Simulation summary

[DFT-PBE] Mg-Zn-Sn compound Mg14ZnSn (Amm2, orthorhombic): DOS near E_F (about ±0.4 eV) = 0.394 states/eV per atom
[DFT-PBE] SnSi5C4Ge2 (P3m1), -1.5% uniaxial strain along [1-100], other dimensions held: DOS near E_F (about ±0.4 eV) = 0.170 states/eV per atom
[DFT-PBE] RuMo3Si8 (ruthenium molybdenum silicide) (Cmmm, orthorhombic), in the RuCo3Si8 lattice: DOS near E_F (about ±0.4 eV) = 0.555 states/eV per atom
[DFT-r2SCAN] HfSn3S8 (Cmmm), at 1.5 GPa: DOS near E_F (about ±0.4 eV) = 0.334 states/eV per atom
[DFT-PBE] V3Co4NiSi4 (vanadium cobalt nickel silicide) (Pm, monoclinic), under biaxial strain of -2.4% in the (001) plane, other dimensions fixed: DOS near E_F (about ±0.4 eV) = 0.901 states/eV per atom, spin polarisation near the Fermi level = 3.58 %, maximum atom-resolved spin moment = 0.613 μB, elastic strain energy = 20.17 meV atom⁻¹, average of the two in-plane principal stresses (tension taken as positive) = -11.94 GPa
[DFT-PBE] TaCo3 (R-3m), at 10 GPa: DOS near E_F (about ±0.4 eV) = 0.980 states/eV per atom
[DFT (LDA)] Hf4Co7Ge6 (hafnium cobalt germanide) (Im-3m, cubic), in the Ti4Co7Ge6 lattice: DOS near E_F (about ±0.4 eV) = 0.421 states/eV per atom
[DFT-PBEsol] La-Ni compound LaNi3 (R-3m, rhombohedral), under uniaxial strain of -2% in the [1-100] direction (remark: doubtful): DOS near E_F (about ±0.4 eV) = 0.814 states/eV per atom
[DFT-PBEsol] MgHgTe10 (magnesium mercury telluride) (C2/m, monoclinic): DOS near E_F (about ±0.4 eV) = 0.330 states/eV per atom
[DFT-r2SCAN] Ti3Nb2Al11 (P4mm): DOS near E_F (about ±0.4 eV) = 0.365 states/eV per atom
[DFT-PBE] Ta-Ti-Ru compound Ta5Ti2Ru7 (P4/mmm, tetragonal): DOS near E_F (about ±0.4 eV) = 0.812 states/eV per atom
[rev-vdW-DF2] B2 In4 N3 P3 (P3m1, trigonal): DOS near E_F (about ±0.4 eV) = 0.195 states/eV per atom